| Compound | Symmetry | Functional | Result |
|---|---|---|---|
| Na3Tl3HgCl8 | R-3m, #166 | r2SCAN+rVV10 | hole effective mass in the ab plane 3.2 m₀; hole effective mass along c 0.49 m₀ |
| In2TiF6 | C2/m | r2SCAN+U+rVV10 | valence-band hole effective mass at an angle of 8° to the reciprocal axis c* 0.56 m₀; hole mass 8° off the a-axis 0.68 m₀; hole effective mass along b 1.2 m₀ |
| ordered Rb0.5K0.5ScS2 | P-6m2, #187 | r²SCAN | hole effective mass in the ab plane 0.57 m₀ |
| Na3Sc2AlO6 | C2/m, #12 | r²SCAN | hole effective mass along b 2.0 m₀; mh* (∥ a) 2.1 m₀; effective hole mass along the ab-plane normal 4.2 m₀ |
| CoCr2GeO6 | R3, #146 | r2SCAN+U | hole effective mass in the ab plane 11 m₀; hole effective mass along c 10 m₀ |
| Ba3Sb2P | P-62m, #189 | r2SCAN+rVV10 | hole effective mass in the ab plane 1.2 m₀; hole effective mass along c 0.46 m₀ |
| Mo3Se2S4 | P-6m2 | r2SCAN+rVV10 | hole effective mass in the ab plane 0.90 m₀; hole effective mass along c 1.6 m₀ |
| K3NaCr2Br9 | P-3m1 | r2SCAN+U+rVV10 | hole effective mass in the ab plane 1.9 m₀; hole effective mass along c 2.8 m₀ |
| BaCuHg2F8 | P-1, #2 | r²SCAN | hole effective mass at 2° from [01−1] 16 m₀; valence-band hole effective mass at an angle of 4° to the reciprocal axis a* 34 m₀ |
| BaCu2F8 | C2, #5 | r²SCAN | mh* (∥ a) 3.8 m₀ |
| barium bromide iodide | Pnma, #62 | r2SCAN+rVV10 | hole effective mass along c 0.81 m₀; hole effective mass along b 1.7 m₀; mh* (∥ a) 3.0 m₀ |
| AgRhS2 | P3m1, #156 | r²SCAN | hole effective mass in the ab plane 1.2 m₀; hole effective mass along c 1.5 m₀ |
| monoclinic aluminum orthoniobate | C2/m, #12 | r²SCAN | hole mass 35° off the a-axis 6.5 m₀; hole effective mass along b 6.9 m₀; valence-band hole effective mass at an angle of 35° to the reciprocal axis c* 8.6 m₀ |
| C20H36BrCuN4 | I-4m2, #119 | r2SCAN+rVV10 | hole effective mass along c 24 m₀ |
| Mg4MnSe5 | C2/m, #12 | r²SCAN | hole effective mass along b 0.40 m₀; mh* (∥ a) 1.7 m₀; effective hole mass along the ab-plane normal 4.2 m₀ |
| C36H30I2P2Pd | P-1, #2 | r2SCAN+rVV10 | effective hole mass at 22 degrees from the direction perpendicular to the a–c plane 32 m₀ |
| LiHgO | C2/m | r2SCAN+rVV10 | valence-band hole effective mass at an angle of 20° to the reciprocal axis a* 0.75 m₀; effective hole mass along a direction tilted 20° from the c axis 1.7 m₀; hole effective mass along b 1.9 m₀ |
| Sn(IO3)4 | P-1 | r2SCAN+rVV10 | hole effective mass at 14° from [10−1] 1.6 m₀; effective hole mass along a direction 25 degrees from the crystallographic b axis 2.4 m₀; hole mass 30° off the a-axis 4.8 m₀ |
| NaBiW2O8 | I-4 | r²SCAN | hole effective mass in the ab plane 1.2 m₀ |
| C12H28O4P2Se4 | P-1 | r2SCAN+rVV10 | effective hole mass along a direction tilted 8° from the c axis 14 m₀; effective hole mass at 9 degrees from the direction perpendicular to the a–c plane 25 m₀ |
| Co3OF5 | P-1, #2 | r2SCAN+U | valence-band hole effective mass at an angle of 3° to the reciprocal axis a* 6.2 m₀; hole effective mass at 7° from [01−1] 37 m₀ |
| CsNbS4 | C2/c | r2SCAN+rVV10 | hole effective mass along c 0.97 m₀; mh* (∥ a) 30 m₀ |
| Na3RaAs2 | Immm | r2SCAN+rVV10 | mh* (∥ a) 0.54 m₀; hole effective mass along b 1.1 m₀; hole effective mass along c 2.4 m₀ |
| C3H5CuIN3S | P21/c | r2SCAN+rVV10 | hole mass 5° off the a-axis 13 m₀; valence-band hole effective mass at an angle of 5° to the reciprocal axis c* 43 m₀ |
| SrSnF6 | R-3 | r²SCAN | hole effective mass in the ab plane 17 m₀; hole effective mass along c 44 m₀ |
| SrAl2As2 | P2/m, #10 | r²SCAN | hole mass 13° off the a-axis 0.25 m₀; hole effective mass along b 0.86 m₀; valence-band hole effective mass at an angle of 13° to the reciprocal axis c* 1.8 m₀ |
| Mg2HfVO6 | P1 | r2SCAN+U | hole effective mass at 5° from [10−1] 2.6 m₀; effective hole mass along a direction 16 degrees from the crystallographic b axis 15 m₀; hole effective mass at 16° from [1−11] 43 m₀ |
| CePmCl5 | P21/m | r2SCAN+U | hole mass 2° off the a-axis 3.2 m₀; hole effective mass along b 7.6 m₀; valence-band hole effective mass at an angle of 2° to the reciprocal axis c* 22 m₀ |
| Cs2PoOF4 | Cmcm | r²SCAN | mh* (∥ a) 4.5 m₀; hole effective mass along c 17 m₀ |
| Rb2CaNpTe4 | P2/m | r2SCAN+rVV10 | mh* (∥ a) 0.39 m₀; hole effective mass along b 2.7 m₀ |
| Ba3V2S7 | P6_3, #173 | r2SCAN+rVV10 | hole effective mass along c 0.62 m₀ |
| FrTl4Cl5 | Immm, #71 | r2SCAN+rVV10 | mh* (∥ a) 0.65 m₀; hole effective mass along b 0.67 m₀; hole effective mass along c 3.9 m₀ |